DFT results

Q: What does r2SCAN meta-GGA give for CaCu2Si2 (103) (space group I4/mmm, no. 139)?
A: The work function is 3.92 eV.

Task: estimate the HSE06+D3 result for CuBe2GaSe4 (space group I-42m, no. 121).
Answer: calculated least direct gap 3.04 eV, density 5.19 g/cm³ and energy above competing phases 26 meV/atom

Task: estimate the r²SCAN+rVV10 result for YAsSe (space group P4/nmm).
Answer: magnetic moment 0.00 μB per atom

Task: estimate the VASP (PBE, half hole) result for a surface of NC–Si–Si–NH2 dimers strained by −2%.
Answer: Si 2p shift of the right atom 0.69 eV

Q: What does r2SCAN meta-GGA give for BaY2NiO5 (111) (space group P4/mbm, no. 127) (treated as non-magnetic) (remark: may be polar)?
A: The surface energy is 1.57 J/m².

Task: estimate the r²SCAN+D4 result for WTeSe (space group P-3m1).
Answer: volume 23.3 Å³ per atom

Task: estimate the DFT code (r²SCAN) result for P-doped ZnTe (10^19.3 cm⁻³) grown at 1000 °C with an anion share of 0.3 (remark: in holes, at the solubility limit).
Answer: log10 of the doping limit per cm³ 20.36

Task: estimate the r²SCAN+rVV10 result for La3InBr3 (space group Pm-3m).
Answer: volume 34.5 Å³ per atom